{"compound": "chalcopyrite GaAlAs2", "space_group": "I-42d", "system": "(110) surface, 6.0 Å film", "method": "WC", "remark": "doubtful: it includes the strain energy of another functional's geometry", "specific surface energy [J m⁻²]": 0.80}
{"compound": "Y2Ta2C3", "space_group": "C2/m", "system": "(001) surface, 16.3 Å film", "method": "HSE06", "remark": "doubtful: it includes the strain energy of another functional's geometry", "specific surface energy [J m⁻²]": 1.94}
{"compound": "NaCd₂InS₄", "space_group": "I4̄2m", "system": "(100)-oriented surface, film 6.0 angstroms in thickness", "method": "PET-OMAD-S (machine-learned potential)", "specific surface energy [J m⁻²]": 0.54}
{"compound": "Ga₂AlBAs₄", "space_group": "Cm", "system": "(010)-oriented surface, film 3.8 angstroms in thickness", "method": "r2SCAN+rVV10", "specific surface energy [J m⁻²]": 0.67}
{"compound": "Rh₈In", "space_group": "I4/mmm", "system": "(110)-oriented surface, film 11.5 angstroms in thickness", "method": "PBEsol", "specific surface energy [J m⁻²]": 2.74}
{"compound": "Nb2WRuO8", "space_group": "Cmmm", "system": "(010) surface, 3.4 Å film", "method": "HSE06", "remark": "doubtful: it includes the strain energy of another functional's geometry", "specific surface energy [J m⁻²]": 1.00}
{"compound": "Zn₃S₂Se", "space_group": "Cmc2₁", "system": "(110)-oriented surface, film 3.8 angstroms in thickness", "method": "vdW-DF2", "remark": "doubtful: it includes the strain energy of another functional's geometry", "specific surface energy [J m⁻²]": 0.32}
{"compound": "plutonium(III) oxyfluoride", "space_group": "P4/nmm", "system": "(100)-oriented surface, film 7.8 angstroms in thickness", "method": "r2SCAN+SOC", "remark": "doubtful: it includes the strain energy of another functional's geometry", "specific surface energy [J m⁻²]": 0.91}
{"compound": "K₂IrO₄", "space_group": "C2/m", "system": "(001)-oriented surface, film 17.4 angstroms in thickness", "method": "HSE06", "remark": "doubtful: it includes the strain energy of another functional's geometry", "specific surface energy [J m⁻²]": 0.35}
{"compound": "FrScSe₂", "space_group": "P6₃/mmc", "system": "(112̄0)-oriented surface, film 6.0 angstroms in thickness", "method": "PET-MAD-S 1.6 (machine-learned potential)", "specific surface energy [J m⁻²]": 0.42}
{"compound": "CoCu₅Al₄", "space_group": "C2/m", "system": "(010)-oriented surface, film 7.9 angstroms in thickness", "method": "BEEF-vdW", "remark": "doubtful: it includes the strain energy of another functional's geometry", "specific surface energy [J m⁻²]": 1.35}
{"compound": "Ge₆SiC", "space_group": "Cm", "system": "(010)-oriented surface, film 7.5 angstroms in thickness", "method": "HSE06", "remark": "doubtful: it includes the strain energy of another functional's geometry", "specific surface energy [J m⁻²]": 0.81}
{"compound": "BaMgO₂", "space_group": "P4/nmm", "system": "(100)-oriented surface, film 5.9 angstroms in thickness", "method": "HSE06", "specific surface energy [J m⁻²]": 0.98}
{"compound": "WCr", "space_group": "Imma", "system": "(001)-oriented surface, film 12.8 angstroms in thickness", "method": "HISS+SOC", "remark": "doubtful: it includes the strain energy of another functional's geometry", "specific surface energy [J m⁻²]": 3.88}
{"compound": "Fr₂WOCl₅", "space_group": "I4mm", "system": "(100)-oriented surface, film 7.1 angstroms in thickness", "method": "HISS", "remark": "doubtful: it includes the strain energy of another functional's geometry", "specific surface energy [J m⁻²]": 0.08}
{"compound": "InAu₂Sb", "space_group": "R3̄m", "system": "(112̄0)-oriented surface, film 10.4 angstroms in thickness", "method": "PET-MAD-S 1.6 (machine-learned potential)", "specific surface energy [J m⁻²]": 0.61}
{"compound": "Zr₅Ru₄Cu", "space_group": "P4/mmm", "system": "(101)-oriented surface, film 12.6 angstroms in thickness", "method": "BEEF-vdW", "remark": "doubtful: it includes the strain energy of another functional's geometry", "specific surface energy [J m⁻²]": 2.46}
{"compound": "Ni₂CuAl₅", "space_group": "R3m", "system": "(112̄0)-oriented surface, film 5.6 angstroms in thickness", "method": "r2SCAN", "specific surface energy [J m⁻²]": 1.39}
{"compound": "Rh₂Pt", "space_group": "I4/mmm", "system": "(100)-oriented surface, film 8.1 angstroms in thickness", "method": "MACE-MPA-0 (machine-learned potential)", "specific surface energy [J m⁻²]": 2.28}
{"compound": "CuGePSe", "space_group": "R3m", "system": "(112̄0)-oriented surface, film 17.3 angstroms in thickness", "method": "LDA", "remark": "doubtful: it includes the strain energy of another functional's geometry", "specific surface energy [J m⁻²]": 0.69}
{"compound": "ordered Hf₀.₅Ti₀.₅Te₂", "space_group": "Imma", "system": "(110)-oriented surface, film 8.3 angstroms in thickness", "method": "WC", "remark": "doubtful: it includes the strain energy of another functional's geometry", "specific surface energy [J m⁻²]": 0.44}
{"compound": "FeAsSe", "space_group": "P2₁/c", "system": "(010)-oriented surface, film 8.7 angstroms in thickness", "method": "HSE06", "remark": "doubtful: it includes the strain energy of another functional's geometry", "specific surface energy [J m⁻²]": 1.13}
{"compound": "BaZn₂Sb₂", "space_group": "P3̄m1", "system": "(101̄1)-oriented surface, film 10.5 angstroms in thickness", "method": "LDA", "remark": "doubtful: it includes the strain energy of another functional's geometry", "specific surface energy [J m⁻²]": 0.36}
{"compound": "La₃B₂N₄", "space_group": "Immm", "system": "(100)-oriented surface, film 7.2 angstroms in thickness", "method": "r2SCAN", "specific surface energy [J m⁻²]": 1.39}
{"compound": "Ir₃CuZn₄", "space_group": "I4/mmm", "system": "(100)-oriented surface, film 8.4 angstroms in thickness", "method": "SG4", "remark": "doubtful: it includes the strain energy of another functional's geometry", "specific surface energy [J m⁻²]": 1.89}
{"compound": "MgTi₅", "space_group": "P6̄m2", "system": "(112̄0)-oriented surface, film 5.8 angstroms in thickness", "method": "HSE06", "remark": "doubtful: it includes the strain energy of another functional's geometry", "specific surface energy [J m⁻²]": 1.76}
{"compound": "ordered Ba₀.₅Sr₀.₅Au₂", "space_group": "P6/mmm", "system": "(112̄0)-oriented surface, film 9.5 angstroms in thickness", "method": "r2SCAN", "specific surface energy [J m⁻²]": 0.76}
{"compound": "Ti₅RhPd₄", "space_group": "P4/mmm", "system": "(110)-oriented surface, film 8.0 angstroms in thickness", "method": "r2SCAN", "specific surface energy [J m⁻²]": 1.97}
{"compound": "La₂Pt₃PdSn₂", "space_group": "P3m1", "system": "(112̄0)-oriented surface, film 4.6 angstroms in thickness", "method": "PBEsol", "specific surface energy [J m⁻²]": 1.08}
{"compound": "SrAgCu", "space_group": "P6̄m2", "system": "(112̄0)-oriented surface, film 13.4 angstroms in thickness", "method": "LDA", "remark": "doubtful: it includes the strain energy of another functional's geometry", "specific surface energy [J m⁻²]": 1.09}
{"compound": "TaVRuAl", "space_group": "F4̄3m", "system": "(110)-oriented surface, film 8.7 angstroms in thickness", "method": "PBEsol", "specific surface energy [J m⁻²]": 2.53}
{"compound": "MgMo4Ir5", "space_group": "P4/mmm", "system": "(110) surface, 7.8 Å film", "method": "PBEsol", "specific surface energy [J m⁻²]": 3.22}